Computed values

Calculations on TiV2Mo (Fm-3m) with HSE06 hybrid DFT yield a ΔEf of 0.04 eV per atom. Calculations on Sc6Te2S (C2/m) with mBEEF (remark: doubtful: it includes the strain energy of another functional's geometry) yield a ΔEf of -1.03 eV per atom.